DFT-HSE06 predicts that the (101̄0) surface plane of Ni₅Cr [P6̄2m, No. 189] (14.7 Å thick film) has a total magnetic moment per atom of 1.23 Bohr magnetons per atom.
DFT-r2SCAN predicts that the (10-10) surface of Fe2Co [P-3m1] (6.9 Å film) has a total magnetic moment per atom of 2.50 Bohr magnetons per atom.
DFT-PBEsol gives a thin film exposing the (100) face of NiCoLaP₂ (thickness: approx. 8 Å) a total magnetic moment per atom of 0.00 Bohr magnetons per atom.
HISS gives MnAuO3 [P21/m] (remark: not the ground state) a total magnetic moment per atom of 0.80 Bohr magnetons per atom.